Computed values

At the r2SCAN+rVV10 level, a surface Mg atom (bonded to 5 O, and to O of the adsorbate; level with the adsorbate-free surface's top heavy atom; one of 2 alike) beside intact adsorbed H2O2 on clean MgO(100) surface (coverage 0.71 × 10¹⁴ cm⁻²) shows a d_min(Mg–O) of 2.06 Å, a longest Mg–O bond length of 2.21 Å and a Mg–O bond length to the adsorbate of 2.35 Å.